DFT results

| formula | case | theory | remark | shortest Cl–F distance between the molecule and an inhibitor (Cl in the molecule, F in the inhibitor) [Å] | height of the precursor Mo atom above the topmost heavy atom of the undisturbed layer [Å] | sum of the Bader net atomic charges over the adsorbed molecule [e] |
|---|---|---|---|---|---|---|
| amorphous Al2O3 with 7.2 OH per nm² | MoCl5 adsorbed on a full inhibitor layer of hexafluoroacetylacetone (enol) (bound by Hhfac + OH* → C5HO2F6* + H2O; 2.7 per nm²), 1.11 nm² cell | r²SCAN+rVV10 | one patch of a glass that a learned potential made; the slab has a lower form | 3.17 | 1.2 | 0.02 |